## MoF₃ on Mo(111)
detailed balance with unit sticking on r2SCAN+rVV10//rev-vdW-DF2 results
remark: the same calculation in rev-vdW-DF2 missed its lab check on binding energies
log10 of the rate constant for desorption in s⁻¹ at 200 °C: -48.2
log10 of the rate constant for desorption in s⁻¹ at 300 °C: -36.7
log10 of the rate constant for desorption in s⁻¹ at 400 °C: -28.6

## HCN on Ru(101̄1)
detailed balance with unit sticking on optB88-vdW//rev-vdW-DF2 results
remark: the same calculation in rev-vdW-DF2 missed its lab check on binding energies
log10 of the rate constant for desorption in s⁻¹ at 200 °C: -7.2
log10 of the rate constant for desorption in s⁻¹ at 300 °C: -3.0
log10 of the rate constant for desorption in s⁻¹ at 400 °C: 0.0

## Si-terminated MoSi₂(101̄1) slab (hexagonal bulk structure) with SiBr₃Cl adsorbed
detailed balance with unit sticking on r2SCAN+rVV10//rev-vdW-DF2 results
remark: the same calculation in rev-vdW-DF2 missed its lab check on binding energies
log10 of the rate constant for desorption in s⁻¹ at 200 °C: 11.9
log10 of the rate constant for desorption in s⁻¹ at 300 °C: 12.7
log10 of the rate constant for desorption in s⁻¹ at 400 °C: 13.2

## RhCl(CO)2 adsorbed on Rh(111)
detailed balance with unit sticking on rev-vdW-DF2 results
remark: this method missed its lab check on binding energies
log10 of the rate constant for desorption in s⁻¹ at 200 °C: -19.3
log10 of the rate constant for desorption in s⁻¹ at 300 °C: -12.8
log10 of the rate constant for desorption in s⁻¹ at 400 °C: -8.3